According to r2SCAN meta-GGA, As_Ga at the Ga core of the Frank partial bounding an intrinsic stacking fault in cubic GaAs (gallium arsenide) (F-43m) (b = 1/3⟨111⟩, line direction ⟨110⟩, stacking fault on (111), lowest-energy core structure found, one defect per 16.0 Å of dislocation line) (remark: this method missed its lab check in Si) has a binding energy to the dislocation (positive if they attract, Fermi level 0.09 eV above the valence band) of 1.38 eV and a binding energy to the dislocation (positive if they attract, Fermi level 0.85 eV above the valence band) of 2.63 eV.